{"formula": "(0001) face of bare ruthenium", "case": "ordered monolayer of the carboxylic acid C12H24O3 (R-COOH → RCOO* + ½ H2, R = 11-hydroxyundecyl)", "xc": "BEEF-vdW on rev-vdW-DF2 geometries", "remark": "not checked against measurements; a small difference, which magnifies errors", "differential reaction energy per molecule from 3.97 to 4.54 molecules/nm² (negative = favorable) [eV]": -1.8, "differential reaction energy per molecule from 4.54 to 5.29 molecules/nm² (negative = favorable) [eV]": -2.6}
{"formula": "amorphous multicomponent oxide with In, Ga and Zn cations in a mole ratio of 2:1:1", "case": "O atom (bonded to 1 In, 1 Ga and 1 Zn; 2.83 Å from the defect) at an O vacancy (charge 0; the missing O was bonded to 4 In; nearest metals In at 1.9 Å, In at 2.2 Å, In at 2.6 Å, In at 2.7 Å and Zn at 3.2 Å)", "xc": "r2SCAN", "remark": "not checked against measurements; a learned potential made the glass; with the core hole its sign may differ", "initial-state chemical shift of the O 1s binding energy from its mean in the defect-free film [eV]": -0.12, "initial-state O 1s core-level shift (CLS) from the same atom's binding energy in the pristine structure [eV]": 0.32}
{"formula": "Mo(110) bearing 5.4 terrace Cl per nm²", "case": "etch step *MoCl4 + *Cl → MoCl5(g) (the Mo is an adatom, and takes Cl from the terrace), 1.12 nm² cell", "xc": "r2SCAN+rVV10", "ZPVE correction to the reaction barrier [eV]": -0.01}
{"formula": "the gas-phase reaction GeMe3(iPr-amd) → GeMe3 + iPr-amd", "case": "iPr-amd: N,N'-diisopropylacetamidinato", "xc": "r2SCAN-D4//PBE0-D3(BJ)", "remark": "not checked against measurements", "bond dissociation enthalpy, ΔH_298 [kJ mol⁻¹]": 288.9}